Simulation summary

We ran r2SCAN on FeIr4Ga3 in P4/mmm and found that its magnetization is 0.48 T and its spin polarization ratio at the Fermi level is -39 %. We ran r2SCAN on Y13Al2 in P-1 and found that its largest sphere-integrated spin magnetic moment is 0.20 μ_B.